First-principles data

PBE run on ZnSiN₂ (zinc silicon nitride) (space group P2₁/c, #14), P = 5 GPa (remark: doubtful: it includes the strain energy of another functional's geometry) finished: enthalpy with the R3m phase taken as zero = -210.8 meV/atom